Computed values

crystal & symmetry & system & method & remark & result \\
\hline
aqueous cleavage of the Si-O bond of Si(OH)3-OAs(OH)2 (a cluster model of arsenic-doped oxide) by HF with H3O⁺ & - & associative route in 1 M pre-associated etchant with 3 extra explicit solvent waters & ωB97M-V/SMD//B3LYP-D4 & this method missed its lab check; the change with temperature is unreliable & Gibbs energy of activation at 80 °C taken as the largest increase from the reactants or any preceding minimum 61.0 kJ/mol; common logarithm of the transition-state theory (TST) rate per bond per second with 1 molar pre-associated etchant at 80 °C 3.8 \\
Ru(C₅H₅)(CO)₂Cl in the solid state & - & molecular crystal, SG P21/c, 4 f.u./primitive cell & rev-vdW-DF2 & this method missed its lab check on differences between like compounds; this functional's sublimation energies depend on the pseudopotentials & vibrationless sublimation energy Δ_subE at 0 K 101.2 kJ/mol; sublimation enthalpy ΔH_sub at 298 K 95.7 kJ/mol; negative of the intermolecular contribution to the lattice energy (−U_inter) 104.7 kJ/mol; ΔE_intra (crystal conformation → relaxed gas-phase conformation) -3.5 kJ/mol \\
single-layer In₂S₃ with an α-In₂Se₃-type structure & - & biaxial strain ε = +4%, relaxation started from a polar configuration, tetrahedrally coordinated metal below and octahedrally coordinated metal above & DFT-r2SCAN & not checked against measurements & calculated electronic band gap 1.24 eV \\
gas-phase dissociative electron attachment e⁻ + i-C3F7 → CF3CF⁻ + CF3 & - & parent molecule: heptafluoroisopropyl radical & r²SCAN-D4//ωB97X-D3(BJ) & not checked against measurements & reaction threshold energy from thermochemistry at 0 K 1.82 eV \\
a-InGaZnO₄ (cooling rate 3 K/ps) & - & In atom (bonded to 5 O at 2.05 to 2.27 Å), pristine, quenched model 8 & r²SCAN with semicore states & such values missed their lab check, which had only other elements; a learned potential made the glass & indium-115 quadrupolar coupling C_Q 409 MHz \\
amorphous 1:3:2 indium-gallium-zinc oxide & - & O atom (of a hydroxyl; neighbours Ga at 1.86 Å (which has 4 O), Ga at 1.87 Å (4 O); H at 1.046 Å; 1.05 Å from the defect) at interstitial H (charge -1; as a hydroxyl; nearest metals Ga at 2.4 Å, Ga at 2.4 Å, In at 2.6 Å, In at 2.6 Å and Ga at 3.0 Å) & HSE06 on r²SCAN geometries & such values missed their lab check; a learned potential made the glass; it may ionize in a larger cell; metals trap two of the electrons, and in HSE06 such forms are almost never as stable as charge +1 & electric quadrupole coupling constant C_Q of the O-17 nucleus 5.64 MHz; EFG tensor asymmetry 0.05 \\
TaN & P-6m2 & WC-type crystal, [0001] tensile test, cell otherwise free to relax & DFT-r2SCAN & past the first instability in r2SCAN & transverse strain ε_[2-1-10] under an applied tensile strain of 32.5% -1.8 %; transverse strain ε_[2-1-10] under an applied tensile strain of 35% -1.8 %; transverse strain ε_[2-1-10] under an applied tensile strain of 37.5% -2.0 % \\
wurtzite-type GaN with erbium substituted on 41.7% of the cation sites & - & fully relaxed Ga₂₈Er₂₀N₄₈ supercell, one special quasi-random structure & DFT-PBEsol & not checked against measurements & electromechanical coupling factor kt² 13.3 % \\
the reaction SiFI3* → SiFI2* + I* on Si-terminated Mo3Si(110) & - & - & harmonic transition-state theory on optB88-vdW//rev-vdW-DF2 & the same calculation in rev-vdW-DF2 missed its lab check on barriers; the barrier may be too low, as DFT didn't follow the whole path & log10(kf/s⁻¹) at 200 °C 11.2; log10(kf/s⁻¹) at 300 °C 11.4; log10(kf/s⁻¹) at 400 °C 11.6; log₁₀(k_−1/s⁻¹), reverse step, per site with θ = 1 for each reacting adsorbate, T = 300 °C 6.4; log₁₀ of the surface reaction probability per collision from the gas phase at 300 °C 0.0 \\
gaseous Pt(OH)2 & - & name: dihydroxoplatinum & binary-encounter-Bethe (BEB) theory on Hartree-Fock orbitals with an ωB97M-V threshold & not checked against measurements; its ionization threshold is unsure; Hartree-Fock's electronic state may differ from DFT's; a ground state's spin is unsure & maximum total electron-impact ionization cross section 8.78 Å²; peak position of the electron-impact ionization cross section 90 eV \\
gaseous SiCl3I & - & name: trichloroiodosilane & PBE0-D3(BJ)//ωB97X-D3(BJ) & not checked against measurements & adiabatic electron affinity EA_ad 1.28 eV; VDE of the anion 2.82 eV \\
reaction C2H5* → CH3* + CH2* on hexagonal MoSi2(10-11) & - & - & non-spin-polarized r²SCAN+rVV10//rev-vdW-DF2 in VASP & the same calculation in rev-vdW-DF2 missed its lab check; these minima needn't be the lowest & forward activation energy from the local minimum immediately preceding the transition state 2.185 eV; reverse activation energy relative to the adjacent product-side local minimum 1.478 eV \\